Simulation summary

Q: What does HSE06 give for wurtzite-phase Al0.75Sc0.25N in which phosphorus occupies 4.17% of the anion positions (stress-free, Al36Sc12P2N46 SQS supercell, one configuration, monodomain) (remark: not checked against measurements)?
A: The e33 is 2.04 C/m2, the e31 is -0.62 C/m2, the e15 is -0.24 C/m2 and the substrate-clamped piezoelectric coefficient (e31,f) is -1.55 C/m2.